Simulation summary

Crystal	Space group	Case	Theory	V/N [Å^3/atom]
AlB$_{2}$P$_{2}$As	I$\bar{4}$m2, No. 119	biaxial ε$_{∥}$ = +1.5%, (100) plane	r²SCAN	15.5